compound	space group	method	excess enthalpy over a mechanical mixture of I4/mmm Ba2Mg2As2O and I4/mmm Ba2Mg2P2O [meV atom⁻¹]
Ba4Mg4AsP3O2	Amm2	DFT-r2SCAN	1.928
Ba2Mg2AsPO	#63	DFT-HSE06	3.012